Calculated properties

Q: What does r2SCAN+rVV10 give for the reaction O-Zr(NMe2)3* + H2S → O-Zr(NMe2)2(SH)* + HNMe2 (co-reactant's ligand exchange; following O-H* + Zr(NMe2)4 → O-Zr(NMe2)3* + HNMe2; the grafted Zr is bonded to one O and one OH of the surface) on hydroxylated α-cristobalite SiO2(101) (single silanols, 4.9 OH/nm²) (A_cell = 1.63 nm²) (remark: the starting surface has a lower form)?
A: The pre-reaction HOMO level of the slab relative to E_vac is -4.99 eV, the pre-reaction slab LUMO (vs. vacuum) is -1.20 eV and the Δμ⊥ per cell (TS minus unreacted surface, positive toward vacuum) is 0.20 e Å.

Task: estimate the r2SCAN+rVV10 result for the reaction O-SiMe2(NMe2)* + H2O → O-SiMe2(OH)* + HNMe2 (co-reactant's ligand exchange; following O-H* + SiMe2(NMe2)2 → O-SiMe2(NMe2)* + HNMe2; the grafted Si is bonded to one O of the surface) on a-InGaZnO4 slab with a surface OH concentration of 6.9 per nm² (A_cell = 1.16 nm²) (remark: one patch of a glass that a learned potential made).
Answer: pre-reaction HOMO level of the slab relative to E_vac -5.50 eV, pre-reaction slab LUMO (vs. vacuum) -3.66 eV, highest occupied level of the slab relative to the vacuum level after the reaction and removal of any gaseous product -6.00 eV and post-reaction slab LUMO (vs. vacuum, any volatile product removed) -4.20 eV

Task: estimate the r2SCAN+rVV10 result for the etch step F2(g) → F (on a further Ge) + F (on a further Ge), with the surface's Ge-H parted, and Ge-H and H-F formed (the first reaction of F2 near the Ge-Ge back bond of (*Ge)GeF3; once the site has reacted with 2 HF) on Ge(111), with one H on each top Ge atom (1.25 nm² cell) (remark: its k-points omit Γ, so the gap may be too wide).
Answer: E_HOMO (slab, before reaction, vs. vacuum) -5.44 eV and E_LUMO (slab, before reaction, vs. vacuum) -3.98 eV